C26H24Cl2CoN4O8 (P-1)
functional: r²SCAN+rVV10
mean combined spin moment of each Co atom and the polarization it induces: 3 μ_B

LaFeGa2 (Cmcm, no. 63)
functional: r2SCAN
mean combined spin moment of each Fe atom and the polarization it induces: 2.42 μ_B

CaMnSiO4 (Cmcm, no. 63)
functional: r²SCAN+U
mean combined spin moment of each Mn atom and the polarization it induces: 5 μ_B

Mn3VCl8 (R-3m, no. 166)
functional: r²SCAN+U+rVV10
mean combined spin moment of each Mn atom and the polarization it induces: 5 μ_B
mean combined spin moment of each V atom and the polarization it induces: 3 μ_B

KReCl6 (F-43m, no. 216)
functional: r2SCAN
mean combined spin moment of each Re atom and the polarization it induces: 1.99 μ_B

Rb2TaCl4F2 (C2/m, no. 12)
functional: r²SCAN+rVV10
mean combined spin moment of each Ta atom and the polarization it induces: 1 μ_B

TlV(SO4)2 (R-3, no. 148)
functional: r²SCAN+U
mean combined spin moment of each V atom and the polarization it induces: 2 μ_B

V2CSe (P63/mmc)
functional: r2SCAN
remark: With all its spins parallel, the crystal lies 3.1 meV per spin above this order in r2SCAN, which is far less than in the model. So its spins don't follow the model, and none of these values can be relied on
mean combined spin moment of each V atom and the polarization it induces: 0.53 μ_B